DFT results

With r²SCAN with HSE06 band edges, we obtain for Mg on Er's site in NdEr3S6 (space group P21/m) (site 2e at 0.16 0.25 0.59) (remark: further charges may be stable; 4f levels left out) a transition level above valence band (+1/-1) of 0.15 eV and a transition level below conduction band (+1/-1) of 1.65 eV.